Calculated properties

When substitutional P on the N site in Na₃N (sodium nitride) [Pm3̄m, cubic] (on 1 of 8 sublattice sites) is calculated with PBEsol+D3(BJ) (remark: doubtful: it includes the strain energy of another functional's geometry), the ΔE_sub is -1.39 eV.
When the Sc-Zr-Pt-Pd compound ScZrPtPd [F4̄3m, cubic] is calculated with PBEsol, the cell volume per atom is 17.8 Å³ per atom.